DFT results

monoclinic PtPdSrAs$_2$(10$\bar{1}$) (P2$_1$/c) / r2SCAN+rVV10 / surface energy per unit area: 0.92 J/m^2
Mg5ZnO6 (C2/m), (131) surface / DFT-r2SCAN / surface energy per unit area: 1.05 J/m^2
orthorhombic Cd$_2$AgBS$_4$(100) (Pmn2$_1$) / DFT-r2SCAN / surface energy per unit area: 0.32 J/m^2
cubic Be$_2$AuRu(210) (Fm$\bar{3}$m) / r2SCAN+rVV10 / surface energy per unit area: 2.68 J/m^2
rhombohedral MoV$_3$O$_6$(11$\bar{2}$0) (R3) / DFT-r2SCAN / surface energy per unit area: 1.61 J/m^2
tetragonal Pt$_3$OsSc$_4$(104) (P4/mmm) / DFT-r2SCAN / surface energy per unit area: 1.57 J/m^2
tetragonal ZrSiO$_4$(110) (I4$_1$/amd) / r2SCAN+rVV10 / surface energy per unit area: 1.63 J/m^2
cubic ScBiBa$_2$O$_6$(100) (Fm$\bar{3}$m) / DFT-r2SCAN / surface energy per unit area: 1.11 J/m^2
trigonal CaSb$_4$Te$_7$(10$\bar{1}$3) (P$\bar{3}$m1) / r2SCAN+rVV10 / surface energy per unit area: 0.43 J/m^2
Y2MgZn3 (P-3m1), (10-14) surface / DFT-r2SCAN / surface energy per unit area: 1.14 J/m^2
Sc3Sb2Se (Immm), (010) surface / r2SCAN+rVV10 / surface energy per unit area: 0.70 J/m^2
monoclinic WSrN$_3$(20$\bar{1}$) (C2/m) / DFT-r2SCAN / surface energy per unit area: 0.94 J/m^2
ilmenite SnTiO$_3$(0001) / r2SCAN+rVV10 / surface energy per unit area: 0.13 J/m^2
orthorhombic ReTaHf(211) (Imma) / DFT-r2SCAN / surface energy per unit area: 3.08 J/m^2
trigonal ordered Hf$_{0.5}$Zr$_{1.5}$N(0001) (P$\bar{3}$m1) / DFT-r2SCAN / surface energy per unit area: 2.01 J/m^2
triclinic SbTeSe$_3$(102) (P$\bar{1}$) / r2SCAN+rVV10 / surface energy per unit area: 0.24 J/m^2